crystal  symmetry  case  method  remark  electron barrier height Φe from silicon at the most stable surface calculated with G0W0 [eV]
Dy3BiO3  C2/m  (100)-oriented surface  band alignment in G0W0 (on r²SCAN's bands)  about 0.6 eV less on a face of like energy; 4f levels left out  2.37
cubic perovskite lead(II) titanate  -  (100)-oriented surface  band alignment in G0W0 (on r²SCAN's bands)  about 0.8 eV less on a face of like energy; the crystal distorts in a learned potential  1.46